Computed values

## dissociation of adsorbed CH3OH into adsorbed CH3O and H on O-precovered Ru(10-15) (8.9 O atoms per nm²), 1.35 nm² cell
harmonic transition-state theory on r²SCAN+rVV10//rev-vdW-DF2 results
remark: the same calculation in rev-vdW-DF2 missed its lab check on clean surfaces' barriers; the layer rearranges into a higher form than its reference, and a lower one may exist; the search may have missed a lower arrangement of the layer; any barrier to entering the layer is left out
log10 of the reactive uptake coefficient at 300 °C, excluding site blocking by the layer: -5.1

## the reaction (CH3)2NNH2* → CH3N(CH2)NH2* + H* on Mo(110) precovered with 3.6 PF3 per nm², 1.12 nm² cell
harmonic transition-state theory on rev-vdW-DF2 results
remark: this method missed its lab check on clean surfaces' barriers; any barrier to entering the layer is left out; may be too fast, as any rise to the separated fragments isn't counted
log10 of the reactive uptake coefficient at 300 °C, excluding site blocking by the layer: 0.0